{"formula": "CuInP2S6-type monolayer CuInP2S6", "case": "ε_biaxial = +1%, homogeneous +P to −P switching, clamped cell", "xc": "r2SCAN+rVV10", "remark": "not checked against measurements", "switching barrier [meV per 10-atom cell]": 263.99}